According to ωB97M-V/SMD//B3LYP-D4, the aqueous cleavage of the Si-Cl bond of Si(SiH3)3-Cl (a cluster model of silicon after a halogen's etch) by HF2⁻ (3 further explicit waters, etchant at 1 mol/L, direct path with no adduct) (remark: this method missed its lab check; rough, as its top isn't a saddle) has a gas-phase electronic part of the Gibbs energy barrier at 25 °C of 160.1 kJ/mol, a continuum solvation part of the Gibbs energy barrier at 25 °C of -70.9 kJ/mol, a zero-point part of the Gibbs energy barrier at 25 °C of -13.4 kJ/mol, a thermal enthalpy part of the Gibbs energy barrier at 25 °C of 4.5 kJ/mol and an entropic (-TΔS) part of the Gibbs energy barrier at 25 °C of -11.9 kJ/mol.